compound & symmetry & case & theory & remark & result \\
\hline
Mo2RhNi & Pmmn & +2.25% biaxial strain in the (001) plane & r2SCAN & - & density of states within about 0.2 eV of the Fermi level 0.672 states/eV per atom; energy relative to the unstrained cell 19.17 meV/atom; mean in-plane stress, positive in tension 9.745 GPa \\
KLaRu$_2$O$_6$ & No. 12 & - & optB88-vdW & - & net moment 0.40 μB/atom \\
FrAgSnCl$_2$F$_4$ & No. 5 & +0.8% biaxial strain in the (001) plane & PET-MAD-S 1.6 (machine-learned potential) & - & energy relative to the unstrained cell 0.306 meV/atom; mean in-plane stress, positive in tension 0.235 GPa \\
Al$_8$PtAgGd$_2$Ge$_4$ & #12 & - & PBEsol & - & density of states within about 0.4 eV of the Fermi level 0.514 states/eV per atom; spin polarisation near the Fermi level -55.41 %; largest spin moment on one atom 6.953 μB \\
MnAg3Se4 & I-42m & no spin & LDA & - & density of states within about 0.4 eV of the Fermi level 0.656 states/eV per atom \\
W$_4$CoAl$_3$ & No. 8 & - & PBEsol & - & net moment 0.10 μB/atom \\
BiCuO$_2$ & No. 166 & - & PBEsol & - & volume 17.1 Å³/atom \\
MgZrF$_6$ (magnesium hexafluorozirconate) & No. 123 & +2.4% biaxial strain in the (001) plane, other dimensions held & LDA & - & energy relative to the unstrained cell 15.27 meV/atom; mean in-plane stress, positive in tension 5.952 GPa \\
Pb2PdO3 & Immm & - & r2SCAN & - & density of states within about 0.2 eV of the Fermi level 0.101 states/eV per atom \\
LaYSbP & No. 160 & - & r2SCAN & - & density of states within about 0.2 eV of the Fermi level 0.113 states/eV per atom; shear modulus (Hill average) 42.14 GPa; Young's modulus (Hill average) 105.1 GPa; elastic constant C11 118.5 GPa; elastic constant C12 37.27 GPa; elastic constant C13 49.25 GPa \\
Ti$_5$ZnGa$_2$ & No. 139 & - & HSE06 & - & density of states within about 0.2 eV of the Fermi level 0.534 states/eV per atom \\
GeCN$_2$ & No. 194 & - & PBEsol & - & volume 13.2 Å³/atom \\
Hf2TiSiO8 & P2/m & at 3 GPa & PBEsol & - & hole mass (harmonic mean over directions) 1.844 m_e \\
C$_{10}$H$_4$Cl$_2$N$_4$Se$_4$ & No. 14 & on the lattice of C10H4Cl2N4S4 & B3PW91 & - & theoretical smallest direct gap 2.525 eV \\
NaTbS$_2$ & No. 166 & - & rMS-RPBEl & - & net moment 1.50 μB/atom \\
V$_{11}$Mo & No. 71 & +1.5% uniaxial strain along [010], other dimensions held & r2SCAN+SOC & - & density of states within about 0.4 eV of the Fermi level 1.503 states/eV per atom \\
VAg & P21/m & - & mBEEF & doubtful & density of states within about 0.2 eV of the Fermi level 0.706 states/eV per atom; mean Fermi velocity 3.622 10⁵ m/s \\
Na$_2$LiSbSe$_4$ & No. 82 & - & r2SCAN & - & volume 27.6 Å³/atom \\
TaNb$_5$C$_6$ & No. 155 & -1.5% biaxial strain in the (0001) plane & r2SCAN & - & volume 12.8 Å³/atom \\
In$_2$Al$_4$N$_3$P$_3$ & No. 8 & - & r2SCAN & - & mean distance from the P site to its 4 nearest neighbours 2.381 Å \\
TiRu2Al5 & Pmmm & - & MACE-MPA-0 (machine-learned potential) & - & volume 14.5 Å³/atom \\
Na$_3$LaCl$_6$ & No. 146 & - & SCAN & doubtful & hole mass (harmonic mean over directions) 4.854 m_e \\
CaTaO$_3$ & No. 140 & - & PBEsol & - & volume 12.3 Å³/atom \\
V$_3$Fe & No. 223 & - & r2SCAN & - & Poisson's ratio (Hill average) 0.318; longitudinal speed of sound in a polycrystal 7.137 km/s; transverse speed of sound in a polycrystal 3.685 km/s; elastic Debye temperature 532.3 K \\